First-principles data

Al3InN4 in No. 221 / WC / calculated bandgap 2.13 eV